With scalar-relativistic LDA, we obtain for an isolated neutral S–Hg atom pair (lowest electronic state found, relative to the separate atoms) (remark: not checked against measurements) an interatomic potential at 0.3 Å of 7504.4 eV, an interatomic potential at 0.35 Å of 5053.4 eV, an interatomic potential at 0.4 Å of 3513.4 eV, an interatomic potential at 0.45 Å of 2493.7 eV, an interatomic potential at 0.5 Å of 1809.2 eV and an interatomic potential at 0.6 Å of 1016.9 eV.
Calculations on an isolated neutral Ar–Br atom pair (lowest electronic state found, relative to the separate atoms) with scalar-relativistic r²SCAN (remark: not checked against measurements) yield an interatomic potential at 3 Å of 0.001 eV.
Calculations on an isolated neutral Xe–W atom pair (lowest electronic state found, relative to the separate atoms) with scalar-relativistic LDA (remark: not checked against measurements) yield an interatomic potential at 0.9 Å of 491.5 eV, an interatomic potential at 1 Å of 315.4 eV and an interatomic potential at 1.1 Å of 205.9 eV.
With scalar-relativistic ωB97M-V, we obtain for an isolated neutral B–Cs atom pair (lowest electronic state found, relative to the separate atoms) (remark: not checked against measurements) an interatomic potential at 0.2 Å of 5259.7 eV, an interatomic potential at 0.25 Å of 3274.6 eV, an interatomic potential at 0.3 Å of 2162.3 eV, an interatomic potential at 0.35 Å of 1509.5 eV, an interatomic potential at 0.4 Å of 1098.9 eV and an interatomic potential at 0.5 Å of 619.8 eV.
With scalar-relativistic PBE0, we obtain for an isolated neutral V–Ni atom pair (lowest electronic state found, relative to the separate atoms) (remark: not checked against measurements) an interatomic potential at 0.2 Å of 11725.5 eV, an interatomic potential at 0.25 Å of 7110.9 eV, an interatomic potential at 0.3 Å of 4564.0 eV, an interatomic potential at 0.35 Å of 3092.6 eV, an interatomic potential at 0.4 Å of 2193.5 eV and an interatomic potential at 0.45 Å of 1573.7 eV.
Calculations on an isolated neutral Zn–Pt atom pair (lowest electronic state found, relative to the separate atoms) with scalar-relativistic LDA (remark: not checked against measurements; lacks spin-orbit coupling, which matters here) yield an interatomic potential at 1.6 Å of 7.471 eV, an interatomic potential at 1.8 Å of 0.576 eV, an interatomic potential at 2 Å of -1.868 eV and an interatomic potential at 2.2 Å of -2.421 eV.
Calculations on an isolated neutral Cl–Zr atom pair (lowest electronic state found, relative to the separate atoms) with scalar-relativistic LDA (remark: not checked against measurements) yield an interatomic potential at 0.6 Å of 721.8 eV, an interatomic potential at 0.7 Å of 448.8 eV, an interatomic potential at 0.8 Å of 288.4 eV, an interatomic potential at 0.9 Å of 185.3 eV, an interatomic potential at 1 Å of 118.6 eV and an interatomic potential at 1.1 Å of 76.24 eV.
With scalar-relativistic LDA, we obtain for an isolated neutral Rb–Ta atom pair (lowest electronic state found, relative to the separate atoms) (remark: not checked against measurements; lacks spin-orbit coupling, which matters here) an interatomic potential at 1.8 Å of 7.302 eV, an interatomic potential at 2 Å of 2.809 eV, an interatomic potential at 2.2 Å of 0.883 eV, an interatomic potential at 2.4 Å of -0.115 eV, an interatomic potential at 2.6 Å of -0.723 eV and an interatomic potential at 2.8 Å of -1.058 eV.
With scalar-relativistic PBE0, we obtain for an isolated pair of neutral Rb and La atoms (lowest electronic state found, relative to the separate atoms) (remark: not checked against measurements) an interatomic potential at 0.35 Å of 8097.3 eV, an interatomic potential at 0.4 Å of 5532.2 eV, an interatomic potential at 0.45 Å of 3942.7 eV, an interatomic potential at 0.5 Å of 2915.3 eV, an interatomic potential at 0.6 Å of 1690.5 eV and an interatomic potential at 0.7 Å of 995.2 eV.
With scalar-relativistic ωB97M-V, we obtain for an isolated pair of neutral B and Mg atoms (lowest electronic state found, relative to the separate atoms) (remark: not checked against measurements) an interatomic potential at 0.07 Å of 7905.9 eV, an interatomic potential at 0.1 Å of 4724.9 eV, an interatomic potential at 0.125 Å of 3322.8 eV, an interatomic potential at 0.15 Å of 2446.1 eV, an interatomic potential at 0.2 Å of 1468.6 eV and an interatomic potential at 0.25 Å of 981.0 eV.
Calculations on an isolated pair of neutral Y and Ir atoms (lowest electronic state found, relative to the separate atoms) with scalar-relativistic MP2 (remark: not checked against measurements; lacks spin-orbit coupling, which matters here) yield an interatomic potential at 1.1 Å of 137.7 eV, an interatomic potential at 1.2 Å of 82.44 eV, an interatomic potential at 1.3 Å of 48.01 eV and an interatomic potential at 1.4 Å of 26.29 eV.
Calculations on an isolated neutral Sr–Hg atom pair (lowest electronic state found, relative to the separate atoms) with scalar-relativistic LDA (remark: not checked against measurements) yield an interatomic potential at 0.8 Å of 679.2 eV, an interatomic potential at 0.9 Å of 416.6 eV, an interatomic potential at 1 Å of 260.9 eV, an interatomic potential at 1.1 Å of 167.4 eV, an interatomic potential at 1.2 Å of 109.8 eV and an interatomic potential at 1.3 Å of 73.35 eV.
With scalar-relativistic Hartree-Fock, we obtain for an isolated pair of neutral Ne and Sn atoms (lowest electronic state found, relative to the separate atoms) (remark: not checked against measurements) an interatomic potential at 1.1 Å of 56.69 eV, an interatomic potential at 1.2 Å of 35.52 eV, an interatomic potential at 1.3 Å of 22.48 eV, an interatomic potential at 1.4 Å of 14.43 eV, an interatomic potential at 1.5 Å of 9.424 eV and an interatomic potential at 1.6 Å of 6.271 eV.
With scalar-relativistic MP2, we obtain for an isolated neutral S–Pd atom pair (lowest electronic state found, relative to the separate atoms) (remark: not checked against measurements) an interatomic potential at 0.25 Å of 7921.4 eV, an interatomic potential at 0.3 Å of 5255.4 eV, an interatomic potential at 0.35 Å of 3653.4 eV, an interatomic potential at 0.4 Å of 2552.3 eV, an interatomic potential at 0.45 Å of 1825.3 eV and an interatomic potential at 0.5 Å of 1341.1 eV.
With scalar-relativistic PBE0, we obtain for an isolated neutral Be–N atom pair (lowest electronic state found, relative to the separate atoms) (remark: not checked against measurements) an interatomic potential at 0.25 Å of 470.1 eV, an interatomic potential at 0.3 Å of 311.6 eV, an interatomic potential at 0.35 Å of 214.9 eV, an interatomic potential at 0.4 Å of 153.7 eV, an interatomic potential at 0.45 Å of 113.8 eV and an interatomic potential at 0.5 Å of 86.87 eV.
Calculations on an isolated neutral Ge–Rb atom pair (lowest electronic state found, relative to the separate atoms) with scalar-relativistic Hartree-Fock (remark: not checked against measurements) yield an interatomic potential at 1.3 Å of 48.48 eV, an interatomic potential at 1.4 Å of 33.94 eV, an interatomic potential at 1.5 Å of 24.01 eV, an interatomic potential at 1.6 Å of 17.21 eV, an interatomic potential at 1.8 Å of 9.214 eV and an interatomic potential at 2 Å of 5.178 eV.
Calculations on an isolated pair of neutral Y and Sn atoms (lowest electronic state found, relative to the separate atoms) with scalar-relativistic r²SCAN (remark: not checked against measurements) yield an interatomic potential at 1.3 Å of 71.93 eV, an interatomic potential at 1.4 Å of 49.19 eV, an interatomic potential at 1.5 Å of 33.43 eV, an interatomic potential at 1.6 Å of 22.40 eV, an interatomic potential at 1.8 Å of 9.527 eV and an interatomic potential at 2 Å of 3.272 eV.
With scalar-relativistic MP2, we obtain for an isolated neutral O–La atom pair (lowest electronic state found, relative to the separate atoms) (remark: not checked against measurements) an interatomic potential at 0.7 Å of 300.8 eV, an interatomic potential at 0.8 Å of 183.4 eV, an interatomic potential at 0.9 Å of 106.5 eV, an interatomic potential at 1 Å of 58.87 eV, an interatomic potential at 1.1 Å of 30.47 eV and an interatomic potential at 1.2 Å of 13.73 eV.
With scalar-relativistic LDA, we obtain for an isolated pair of neutral B and Au atoms (lowest electronic state found, relative to the separate atoms) (remark: not checked against measurements) an interatomic potential at 0.2 Å of 6264.4 eV, an interatomic potential at 0.25 Å of 3856.2 eV, an interatomic potential at 0.3 Å of 2532.5 eV, an interatomic potential at 0.35 Å of 1718.3 eV, an interatomic potential at 0.4 Å of 1196.9 eV and an interatomic potential at 0.45 Å of 856.9 eV.
Calculations on an isolated neutral Se–Rb atom pair (lowest electronic state found, relative to the separate atoms) with scalar-relativistic r²SCAN (remark: not checked against measurements) yield an interatomic potential at 0.7 Å of 630.1 eV, an interatomic potential at 0.8 Å of 383.4 eV, an interatomic potential at 0.9 Å of 247.2 eV, an interatomic potential at 1 Å of 164.7 eV, an interatomic potential at 1.1 Å of 111.0 eV and an interatomic potential at 1.2 Å of 74.77 eV.
With scalar-relativistic r²SCAN, we obtain for an isolated pair of neutral P and Sc atoms (lowest electronic state found, relative to the separate atoms) (remark: not checked against measurements) an interatomic potential at 1 Å of 74.49 eV, an interatomic potential at 1.1 Å of 46.44 eV, an interatomic potential at 1.2 Å of 29.42 eV, an interatomic potential at 1.3 Å of 18.87 eV, an interatomic potential at 1.4 Å of 11.56 eV and an interatomic potential at 1.5 Å of 6.661 eV.
Calculations on an isolated neutral Kr–Ta atom pair (lowest electronic state found, relative to the separate atoms) with scalar-relativistic r²SCAN (remark: not checked against measurements; lacks spin-orbit coupling, which matters here) yield an interatomic potential at 1.8 Å of 9.146 eV, an interatomic potential at 2 Å of 4.088 eV, an interatomic potential at 2.2 Å of 1.791 eV, an interatomic potential at 2.4 Å of 0.796 eV, an interatomic potential at 2.6 Å of 0.397 eV and an interatomic potential at 2.8 Å of 0.204 eV.
Calculations on an isolated pair of neutral B and I atoms (lowest electronic state found, relative to the separate atoms) with scalar-relativistic ωB97M-V (remark: not checked against measurements) yield an interatomic potential at 1.1 Å of 39.04 eV, an interatomic potential at 1.2 Å of 24.53 eV, an interatomic potential at 1.3 Å of 14.56 eV, an interatomic potential at 1.4 Å of 7.819 eV, an interatomic potential at 1.5 Å of 3.348 eV and an interatomic potential at 1.6 Å of 0.437 eV.
With scalar-relativistic MP2, we obtain for an isolated neutral Si–V atom pair (lowest electronic state found, relative to the separate atoms) (remark: not checked against measurements) an interatomic potential at 0.45 Å of 937.5 eV, an interatomic potential at 0.5 Å of 696.4 eV, an interatomic potential at 0.6 Å of 414.8 eV, an interatomic potential at 0.7 Å of 265.8 eV, an interatomic potential at 0.8 Å of 172.7 eV and an interatomic potential at 0.9 Å of 108.1 eV.